DFT results

* additional H atom in a-Ti<sub>47</sub>N<sub>33</sub>O<sub>20</sub>, in one cell, at the highest saddle of the easiest endless path, with nearby atoms Ti 1.92, Ti 2.11, O 2.17, Ti 2.27, Ti 2.45 Å away, without zero-point energy: DFT-r2SCAN (remark: not checked against measurements; for H in metallic glasses such barriers are mostly above the measured ones; a learned potential made the glass) activation energy of permeation (per atom, from H2 gas) 1.17 eV, activation energy of diffusion 1.69 eV
* Ca/Hf co-substituted AlN in the layered hexagonal phase, kept flat, with cation-site fractions of 16.7% and 16.7%, respectively, clamped to the wurtzite phase's (0001) plane at +1% biaxial strain, one quasi-random Al32Ca8Hf8N48 cell: DFT-PBEsol (remark: not checked against measurements) energy relative to the wurtzite film 214.3 meV per formula unit
* Ga/Y co-substituted AlN in the layered hexagonal phase, kept flat, with cation-site fractions of 4.17% and 4.17%, respectively, stress-free, one quasi-random Al44Ga2Y2N48 cell: DFT-PBEsol (remark: the same calculation in HSE06 missed its lab check) calculated band gap (counting any defect levels) 2.90 eV
* ZrO<sub>2</sub> (polar orthorhombic, No. 29) doped with Sc on 6.25% of cation sites and H on 3.12% of anion sites, stress-free, one quasi-random Zr30Sc2O62H2 cell: DFT-HSE06 (remark: not checked against measurements) Hill bulk modulus 204 GPa, Hill shear modulus 105 GPa
* 4H-SiC(0001) with every top-layer Si capped by one OH, reaction O-H* + Si2Cl6 → O-Si(SiCl3)Cl2* + HCl (first ligand exchange; SiCl3 = trichlorosilyl), 0.98 nm² cell: transition-state theory on HSE06-D3(BJ)//r2SCAN+rVV10 (remark: r2SCAN+rVV10 missed its lab check on barriers; on the hexagonally stacked one of this polytype's two terraces) log10 of the rate constant of crossing the barrier in s⁻¹ (from the adsorbed state, 300 °C) -3.9, log10 of the rate constant of crossing the barrier in s⁻¹ (from the adsorbed state, 400 °C) -1.6
* reaction H<sub>2</sub>* + Cl* → HCl* + H* on Al/Rh-terminated RhAl(110) precovered with 6.9 Cl per nm², 1.01 nm² cell: rev-vdW-DF2 (remark: not checked against measurements; an adsorbed state may be short-lived) reaction energy (each species adsorbed separately) 0.57 eV
* a-InZnO (In:Zn = 1:2), O atom (bonded to 1 In and 2 Zn; to 2 In and 2 Zn without the defect; 2.77 Å from the defect) at an O vacancy holding two H (charge +2; as one H on metal and a hydroxyl; the missing O was bonded to 1 In and 3 Zn; nearest metals Zn at 1.9 Å, Zn at 2.0 Å, In at 2.2 Å, Zn at 2.2 Å and Zn at 2.8 Å): DFT-r2SCAN (remark: not checked against measurements; a learned potential made the glass; without the cell's charged background, about 0.2 eV higher per unit of positive charge; with the core hole its sign may differ) initial-state O 1s binding-energy shift (relative to its element's mean in the defect-free film) -0.19 eV, initial-state O 1s binding-energy shift (relative to the same atom without the defect) 0.27 eV
* monoclinic hafnium dioxide, pair made of Mg replacing Hf and Zr replacing Hf, charge -2, atom: Zr with 7 O at 1.99 to 2.32 Å, part of the defect: PBEsol ΔSCF on r2SCAN geometries (remark: such values missed their lab check, which had only other elements) core-level Zr 3d binding-energy shift (relative to Zr on Hf's site at charge 0) -0.49 eV